Simulation summary

NaAg3HfTe4 in P-43m was studied in r2SCAN meta-GGA, where its elastic stiffness c44 equals 5.85 GPa, its VRH Poisson's ratio equals 0.383, its longitudinal wave velocity of the polycrystalline aggregate equals 2.575 km/s, its polycrystalline transverse sound velocity equals 1.121 km/s and its ΘD (elastic) equals 118.1 K.
Within mBJ, Na2TlNbO4 in I-42m (-1% biaxial strain in the (110) plane) is found to have a calculated band gap of 4.78 eV.